crystal; space group; method; remark; directionally averaged hole effective mass (harmonic mean) [mₑ]
SrCaHf2O6; Imm2; r2SCAN; doubtful; 2.124